compound & space group & theory & result & lab value \\
\hline
B2 RbBr & - & PBEsol & ρ$_{calc}$ 4.07 g/cm3; energy above the lowest-energy combination of other phases 27 meV per atom & RbBr (phase not stated): density 3.398 g/cm³ (160 K) \\
PtAu$_{2}$ & P$\bar{3}$m1 & r²SCAN & ρ$_{calc}$ 19.56 g/cm3; energy above the lowest-energy combination of other phases 12 meV per atom; energy of cohesion 4.16 eV per atom; density of states at the Fermi level 0.41 per eV per atom & - \\
Th$_{4}$Mg$_{3}$Si$_{2}$ & Amm2 & r²SCAN & ρ$_{calc}$ 7.36 g/cm3; energy above the lowest-energy combination of other phases 195 meV per atom; energy of cohesion 4.45 eV per atom; density of states at the Fermi level 0.96 per eV per atom & - \\
BaPt$_{4}$CdB$_{2}$ & I$\bar{4}$2m & PBEsol & ρ$_{calc}$ 10.87 g/cm3; energy above the lowest-energy combination of other phases 66 meV per atom; density of states at the Fermi level 0.16 per eV per atom & - \\
MoGaGe & Fdd2 & r²SCAN & ρ$_{calc}$ 8.76 g/cm3; energy above the lowest-energy combination of other phases 31 meV per atom; energy of cohesion 4.25 eV per atom; density of states at the Fermi level 0.59 per eV per atom & - \\
CaSn$_{2}$O$_{4}$ & Imma & r²SCAN & ρ$_{calc}$ 5.27 g/cm3; energy above the lowest-energy combination of other phases 119 meV per atom; energy of cohesion 4.92 eV per atom & - \\
Rh2InAl & P4/mmm & r²SCAN & ρ$_{calc}$ 9.72 g/cm3; energy above the lowest-energy combination of other phases 25 meV per atom; energy of cohesion 5.03 eV per atom; density of states at the Fermi level 0.30 per eV per atom & - \\
LiSnAsTe & I2$_{1}$2$_{1}$2$_{1}$ & r²SCAN+rVV10 & ρ$_{calc}$ 4.67 g/cm3; energy above the lowest-energy combination of other phases 126 meV per atom; energy of cohesion 3.08 eV per atom & - \\
K2CeY2Zr2O10 & I4/mmm & r²SCAN & ρ$_{calc}$ 4.84 g/cm3; energy above the lowest-energy combination of other phases 28 meV per atom; energy of cohesion 6.56 eV per atom & - \\
Cu$_{7}$Se$_{4}$ & R$\bar{3}$m & r²SCAN & ρ$_{calc}$ 6.33 g/cm3; energy above the lowest-energy combination of other phases 27 meV per atom; energy of cohesion 3.54 eV per atom; density of states at the Fermi level 0.33 per eV per atom & - \\
GaCo$_{2}$Dy & Pmma & r²SCAN & ρ$_{calc}$ 8.92 g/cm3; energy above the lowest-energy combination of other phases 18 meV per atom; density of states at the Fermi level 0.63 per eV per atom & - \\
TlSr16Hf7O32 & P2/m & r²SCAN & ρ$_{calc}$ 6.51 g/cm3; energy above the lowest-energy combination of other phases 33 meV per atom; energy of cohesion 6.22 eV per atom; density of states at the Fermi level 0.05 per eV per atom & - \\